Calculated properties

Calculations on polar orthorhombic (Pca21) ZrO2 with Ti on 6.25% of the cation sites (stress-free, one quasi-random Zr30Ti2O64 cell, single domain, axis 1 the long one and 3 along the polarization as counted from fluorite) with LDA (remark: not checked against measurements) yield an elastic constant C11 of 382 GPa, an elastic constant C22 of 386 GPa, an elastic constant C33 of 369 GPa, an elastic constant C23 of 127 GPa, an elastic constant C13 of 116 GPa and an elastic constant C12 of 153 GPa.
With RPBE//r2SCAN+rVV10, we obtain for the etch step *RuO3 + *Cl → RuO3Cl(g) (the Ru is an adatom, and takes Cl from the terrace) on Ru(0001) with 1.0 Cl/nm² on the terrace (simulation cell with a 1.01 nm² cross-section parallel to the surface) (remark: not checked against measurements; a higher saddle may lie on the way; a lower path may exist; a structure isn't fully relaxed; its electronic state is in doubt) a reverse barrier (from the adsorbed products) of 0.53 eV.